Calculated properties

## D019 MoCo3, Sb substituting for Mo, substitution level 1/6
PBEsol results
substitutional energy: 0.8 eV

## triclinic In4Sn3O12 (space group P1, no. 1), Hg substituting for In (site 3 of 4), substitution level 1/8
PBEsol results
substitutional energy: 4.3 eV

## monoclinic ordered Ga0.75Al0.25P0.25As0.75 (space group Pc, no. 7), Sn substituting for Al, substitution level 1/4
r2SCAN+SOC results
remark: doubtful: it includes the strain energy of another functional's geometry
substitutional energy: 1.4 eV

## cubic ScHfIrRh (space group F-43m, no. 216), Ni substituting for Rh, substitution level 1/8
PBEsol results
substitutional energy: 0.8 eV

## TaMo4 (space group I4/mmm), Nb substituting for Mo (8-fold site), 1 in 20
LDA results
remark: doubtful: it includes the strain energy of another functional's geometry
substitutional energy: -0.3 eV

## C15 TaV2 (space group Fd-3m), Sb substituting for V, 1 in 16
MACE-MPA-0 (machine-learned potential) results
substitutional energy: 0.0 eV

## trigonal ordered Ge1.5Si1.5N4 (space group P3, no. 143), Ga substituting for Ge (site 1 of 2), substitution level 1/6
PBEsol results
substitutional energy: 1.2 eV

## Mg3Pt2Sn2 (space group P63/mmc), Cu substituting for Mg (11-fold site), 1 in 18
HSE06 results
remark: doubtful: it includes the strain energy of another functional's geometry
substitutional energy: 0.4 eV

## orthorhombic AgCuIn4 (space group Cccm, no. 66), Ni substituting for Cu, substitution level 1/6
r2SCAN results
substitutional energy: -0.3 eV

## monoclinic Ag2In2SiS6 (space group Cc, no. 9), Al substituting for Si, substitution level 1/4
MACE-MPA-0 (machine-learned potential) results
substitutional energy: -0.3 eV

## SnSi13 (space group Imm2), As substituting for Si (site 1 of 7), 1 in 26
PET-OMat-S (machine-learned potential) results
substitutional energy: 0.4 eV

## hexagonal Sc10Ga3As3 (space group P-62m, no. 189), Zn substituting for Ga, substitution level 1/6
PET-MAD-S 1.6 (machine-learned potential) results
substitutional energy: 1.0 eV

## rhombohedral SnSb2Te4 (space group R-3m, no. 166), vanadium substituting for Sb, substitution level 1/8
HSE06 results
remark: doubtful: it includes the strain energy of another functional's geometry
substitutional energy: -1.5 eV

## Ti2ZrMoSe8, Sb substituting for Se (next to 1 Mo and 2 Ti) in a sheet, substitution level 1/16
LDA results
remark: doubtful: it includes the strain energy of another functional's geometry
substitutional energy: 1.5 eV

## orthorhombic Sn2GeSi9 (space group Pmm2, no. 25), P substituting for Si (site 4 of 9), substitution level 1/36
SG4 results
remark: doubtful
substitutional energy: 0.0 eV

## rhombohedral Mg3IrO6 (space group R-3, no. 148), Pt substituting for Ir (site 2 of 2), substitution level 1/4
PET-OMat-S (machine-learned potential) results
remark: not the ground state
substitutional energy: 1.3 eV

## tetragonal V3Cr (space group P4/mmm, no. 123), Fe substituting for Cr, substitution level 1/8
HSE06 results
substitutional energy: -0.7 eV

## AgAlO2 (space group Pna21), Cd substituting for Al, 1 in 8
PBEsol results
substitutional energy: 6.7 eV

## rhombohedral BaGe7P12 (space group R-3, no. 148), Te substituting for P (site 1 of 2), substitution level 1/24
PBEsol results
substitutional energy: 1.2 eV

## In4N3P (space group P3m1), Sn substituting for In (site 2 of 4), 1 in 16
r2SCAN+SOC results
remark: doubtful: it includes the strain energy of another functional's geometry
substitutional energy: 0.8 eV

## monoclinic ZrSi2 (space group C2/c, no. 15), Co substituting for Si (next to 2 Si and 6 Zr), substitution level 1/20
PBEsol results
substitutional energy: 1.2 eV

## tetragonal Cs2TeI4 (space group I4/mmm, no. 139), Br substituting for Te, substitution level 1/4
optB88-vdW results
remark: doubtful: it includes the strain energy of another functional's geometry
substitutional energy: 0.6 eV

## trigonal Zr6RuBi2 (space group P31m, no. 157), Na substituting for Zr (14-fold site), substitution level 1/18
r2SCAN+SOC results
remark: doubtful: it includes the strain energy of another functional's geometry
substitutional energy: 1.6 eV

## Cu3Au-type MnNi3, vanadium substituting for Mn, substitution level 1/8
PET-OMat-S (machine-learned potential) results
substitutional energy: -0.5 eV